Task: estimate the transition-state theory on r2SCAN+rVV10 result for the reaction MoO2Cl2 → MoOCl2* + O* at a full inhibitor layer of butylphosphonic acid (bound by BuPO3H2 → PC4H10O3* + ½ H2; 5.4 per nm²) on bare tungsten(110) (1.48 nm² cell, gas at 10 Pa) (remark: not checked against measurements; a higher saddle may lie on the way; from a constrained structure, not a true saddle; other bonds change too; the inhibitors move aside, over an unknown barrier; the top may be a constrained point on the way into the layer; with estimated vibrations).
Answer: common logarithm of the rate coefficient for the reverse process (per second) at 400 °C -2.5